Computed values

We ran HSE06-D3//r²SCAN+rVV10 on RuO4 adsorbed on hydroxylated monoclinic HfO2(-111), with 2.3 terminal OH and 2.3 bridging OH per nm² (coverage 0.76 per nm², intact) (remark: not checked against measurements) and found that its adsorption energy (negative if bound) is -1.19 eV.
We ran HSE06-D3//r²SCAN+rVV10 on N₂ on unpassivated AlN(101̄0) (1.08 intact molecules per nm²) (remark: not checked against measurements) and found that its adsorption energy (negative if bound) is -0.46 eV.
We ran optB88-vdW//rev-vdW-DF2 on MoCp(CO)2(NO) adsorbed on Mo(110) precovered with 11.4 O per nm² (slab cell with a surface area of 1.75 nm²) (remark: the same calculation in rev-vdW-DF2 missed its lab check on clean surfaces; the layer rearranges into a higher form than its reference, and a lower one may exist; the layer has a lower arrangement that the search missed) and found that its adsorption energy E_ads (negative = bound) is -3.00 eV.
We ran RPBE-D3//r²SCAN+rVV10 on W(CO)6 adsorbed on Si(100)-(2×1), with one OH and one H on each dimer, and every OH on the same side of the row (coverage 0.85 per nm², intact) (remark: not checked against measurements) and found that its adsorption energy (negative if bound) is -0.44 eV.